{"formula": "methylated amorphous SiO2 (a model of SiOCH), with 2.8 Si-CH3 and 1.4 OH per nm²", "case": "reaction OH* + MeSH → SMe* + H2O (MeSH = methanethiol), 1.45 nm² cell, gas at 10 Pa", "xc": "transition-state theory on r²SCAN+rVV10", "remark": "this method missed its lab check on sticking probabilities; one patch of a glass that a learned potential made; the slab may have a lower form; with estimated vibrations", "kB T² d ln k/dT for the reaction from the adsorbed state at 250 °C [eV]": 1.54, "log₁₀ of the Arrhenius prefactor for the surface reaction starting from the adsorbed state, in s⁻¹, at 250 °C": 11.2, "log10 of the forward rate constant from the adsorbed state (s⁻¹) at 250 °C": -3.7, "decadic logarithm of the reverse reaction rate constant, k in s⁻¹, at 250 °C": 4.6, "log10 of the fraction of impinging molecules that react at 250 °C": -15.0}